Computed values

| compound | space group | case | functional | remark | log10 of the solubility in O atoms per host atom (100 °C) | log10 of the solubility in O atoms per host atom (400 °C) | log10 of the solubility in O atoms per host atom (800 °C) |
|---|---|---|---|---|---|---|---|
| TiN | Fm-3m | interstitial O, under 1 bar each of H2O and H2, if no compound forms | RPBE on rescaled r2SCAN geometries | not checked against measurements | -64.2 | -36.7 | -23.9 |
| tetragonal TiAlN2 | I4_1/amd, no. 141 | O_{i}, O takes a site of N and pushes that atom out, under 1 bar of O2, if no compound forms | RPBE on rescaled r2SCAN geometries | not checked against measurements | -15.8 | -10.9 | -8.5 |
| cubic Cu | Fm-3m, no. 225 | bound vacancy–oxygen pair, vacancies in equilibrium, under 1 bar each of H2O and H2, if no compound forms | r2SCAN+rVV10 on rescaled r2SCAN geometries | not checked against measurements | -35.9 | -20.3 | -12.8 |
| HfN | Fm-3m | interstitial O, under 1 bar each of H2O and H2, if no compound forms | PBEsol on rescaled r2SCAN geometries | not checked against measurements | -31.7 | -18.7 | -12.6 |
| hexagonal WC | P-6m2, no. 187 | O_{i}, under 1 bar of O2, if no compound forms | RPBE on rescaled r2SCAN geometries | not checked against measurements | -39.8 | -24.5 | -17.4 |
| TaN | P-62m | interstitial O, under 1 bar of O2, if no compound forms | RPBE on rescaled r2SCAN geometries | not checked against measurements; beyond the dilute limit, so only a formal value | 16.3 | 6.6 | 2.2 |
| hexagonal Ru | P6_3/mmc, no. 194 | O_{i}, under 1 bar each of H2O and H2, if no compound forms | RPBE on rescaled r2SCAN geometries | the same calculation in r2SCAN missed its lab check on heats of solution | -53.3 | -30.5 | -19.8 |
| hexagonal Co | P6_3/mmc, no. 194 | O_{i}, ferromagnetic, under 1 bar each of H2O and H2, if no compound forms | RPBE | this method missed its lab check on heats of solution | -35.4 | -20.5 | -13.5 |
| hexagonal Zr | P6_3/mmc, no. 194 | O_{i}, under 1 bar of O2, if no compound forms | r2SCAN+rVV10 on rescaled r2SCAN geometries | the same calculation in r2SCAN missed its lab check on heats of solution; beyond the dilute limit, so only a formal value | 78.5 | 41.5 | 24.4 |
| cubic Ag | Fm-3m, no. 225 | bound vacancy–oxygen pair, vacancies in equilibrium, under 1 bar each of H2O and H2, if no compound forms | r2SCAN+rVV10 on rescaled r2SCAN geometries | not checked against measurements | -37.2 | -20.8 | -13.0 |
| hexagonal Pd2Si | P-62m, no. 189 | O_{i}, under 1 bar of O2, if no compound forms | r2SCAN+rVV10 on rescaled r2SCAN geometries | not checked against measurements; beyond the dilute limit, so only a formal value | 3.4 | 0.1 | -1.3 |
| cubic Mo | Im-3m, no. 229 | O_{i}, under 1 bar each of H2O and H2, if no compound forms | r2SCAN+rVV10 on rescaled r2SCAN geometries | the same calculation in r2SCAN missed its lab check on heats of solution | -27.6 | -15.5 | -9.8 |
| trigonal Ni2Al3 | P-3m1, no. 164 | O_{i}, under 1 bar of O2, if no compound forms | r2SCAN+rVV10 on rescaled r2SCAN geometries | not checked against measurements; beyond the dilute limit, so only a formal value | 32.2 | 16.0 | 8.6 |
| hexagonal Hf | P6_3/mmc, no. 194 | bound vacancy–oxygen pair, vacancies in equilibrium, under 1 bar of O2, if no compound forms | r2SCAN+rVV10 on rescaled r2SCAN geometries | not checked against measurements; a site further from the vacancy may bind it more; beyond the dilute limit, so only a formal value | 43.9 | 22.6 | 12.8 |
| orthorhombic TiSi2 | Cmcm, no. 63 | O_{i}, under 1 bar of O2, if no compound forms | PBEsol on rescaled r2SCAN geometries | not checked against measurements; beyond the dilute limit, so only a formal value | 3.8 | -0.1 | -1.9 |
| cubic Mo3Si | Pm-3n, no. 223 | O_{i}, under 1 bar each of H2O and H2, if no compound forms | r2SCAN meta-GGA | not checked against measurements | -41.1 | -23.6 | -15.3 |
| cubic IrAl | Pm-3m, no. 221 | O_{i}, under 1 bar each of H2O and H2, if no compound forms | r2SCAN+rVV10 on rescaled r2SCAN geometries | not checked against measurements; the real crystal is probably full of vacancies, unlike this ideal one | -46.2 | -26.3 | -17.0 |
| cubic W | Im-3m, no. 229 | bound vacancy–oxygen pair, vacancies in equilibrium, under 1 bar of O2, if no compound forms | PBEsol on rescaled r2SCAN geometries | not checked against measurements | -16.2 | -10.6 | -8.0 |
| Nb | Im-3m | interstitial O, under 1 bar of O2, if no compound forms | PBEsol on rescaled r2SCAN geometries | the same calculation in r2SCAN missed its lab check on heats of solution; beyond the dilute limit, so only a formal value | 49.8 | 25.8 | 14.7 |
| hexagonal Ti5Si3 | P6_3/mcm, no. 193 | O_{i}, under 1 bar of O2, if no compound forms | r2SCAN meta-GGA | not checked against measurements; beyond the dilute limit, so only a formal value | 71.6 | 37.3 | 21.5 |
| tetragonal Ti2N | P4_2/mnm, no. 136 | O_{i}, under 1 bar each of H2O and H2, if no compound forms | r2SCAN+rVV10 on rescaled r2SCAN geometries | not checked against measurements; beyond the dilute limit, so only a formal value | 27.0 | 14.0 | 8.1 |
| cubic V | Im-3m, no. 229 | O_{i}, under 1 bar each of H2O and H2, if no compound forms | r2SCAN meta-GGA | this method missed its lab check on heats of solution; run without spin, though r2SCAN would give the crystal moments; beyond the dilute limit, so only a formal value | 31.8 | 16.8 | 10.1 |
| cubic Ta | Im-3m, no. 229 | O_{i}, under 1 bar each of H2O and H2, if no compound forms | r2SCAN meta-GGA | this method missed its lab check on heats of solution; beyond the dilute limit, so only a formal value | 23.5 | 12.3 | 7.3 |
| Ti2AlC | P63/mmc | interstitial O, under 1 bar of O2, if no compound forms | r2SCAN+rVV10 on rescaled r2SCAN geometries | not checked against measurements; beyond the dilute limit, so only a formal value | 50.9 | 25.9 | 14.4 |
| TiAl | P4/mmm | interstitial O, under 1 bar each of H2O and H2, if no compound forms | r2SCAN meta-GGA | not checked against measurements; run without spin, though r2SCAN would give the crystal moments; beyond the dilute limit, so only a formal value | 16.2 | 8.0 | 4.4 |
| cubic Rh | Fm-3m, no. 225 | bound vacancy–oxygen pair, vacancies in equilibrium, under 1 bar each of H2O and H2, if no compound forms | r2SCAN meta-GGA | not checked against measurements | -50.0 | -28.2 | -17.9 |
| cubic RhAl | Pm-3m, no. 221 | O_{i}, under 1 bar each of H2O and H2, if no compound forms | r2SCAN meta-GGA | not checked against measurements | -37.0 | -21.2 | -13.8 |
| cubic Pt | Fm-3m, no. 225 | bound vacancy–oxygen pair, vacancies in equilibrium, under 1 bar each of H2O and H2, if no compound forms | r2SCAN+rVV10 on rescaled r2SCAN geometries | not checked against measurements; run without spin, though r2SCAN would give the crystal moments | -47.3 | -26.8 | -17.1 |